First-principles data

1. NiWSiO6 (P2): r2SCAN+U theoretical density 5.72 g cm⁻³, formation energy with respect to competing phases 35 meV/atom
2. BaSnMoO6 (Pc): r2SCAN theoretical density 5.41 g cm⁻³, formation energy with respect to competing phases 59 meV/atom, cohesive energy Ec 5.51 eV/atom
3. AlIn₄Fe₆MnO₁₈ (#38): r2SCAN+U+rVV10 theoretical density 5.77 g cm⁻³, formation energy with respect to competing phases 44 meV/atom
4. boron trioxide (#9): r2SCAN+rVV10 theoretical density 1.61 g cm⁻³, formation energy with respect to competing phases 59 meV/atom, cohesive energy Ec 6.75 eV/atom [measured: B2O3 (amorphous): density 1812 kg/m³ (298 K); B2O3 (phase not stated): cohesive energy 748.81 kcal/mol, or 6.4943 eV per atom (single crystal, 0 K)]
5. Li2PtTeSe5 (P-1), no spin: r2SCAN theoretical density 6.10 g cm⁻³, cohesive energy Ec 3.23 eV/atom, density of states at the Fermi level 0.026 per eV per atom
6. Cu2Zn2O3 (Pca21): r2SCAN theoretical density 6.04 g cm⁻³, formation energy with respect to competing phases 48 meV/atom, cohesive energy Ec 3.86 eV/atom, density of states at the Fermi level 0.03 per eV per atom
7. CuFeO2 (I213): r2SCAN+U theoretical density 4.16 g cm⁻³, formation energy with respect to competing phases 201 meV/atom [measured: CuFeO2 (delafossite, R-3m): density 5.52 g/cm³ (calculated from cell of artificial material, X-ray density)]
8. Zr2VCrAs2 (Pmc21): r2SCAN theoretical density 7.16 g cm⁻³, formation energy with respect to competing phases 63 meV/atom, cohesive energy Ec 5.08 eV/atom, density of states at the Fermi level 0.28 per eV per atom